monoclinic CdInGaSe2Te2 in C2, monoclinic, neutral Te vacancy defect, 35-atom cell, from the pure elements by DFT (LDA) (remark: doubtful: it includes the strain energy of another functional's geometry) → formation energy E_f 2.2 eV
Sc3Ga2Al3P8 in Cmm2, neutral Ga-on-P antisite (next to 2 Al, 1 Ga and 1 Sc), 32-atom cell, from the pure elements by DFT (PBEsol) → formation energy E_f 2.6 eV
CaLa2O2 in I4/mmm by DFT (LDA) → cell volume per atom 29 Å^3/atom
orthorhombic Au3Ag2In(100) slab in Pmmn, orthorhombic, 9.6 Å film by OFR2 → work function Φ 4.7 eV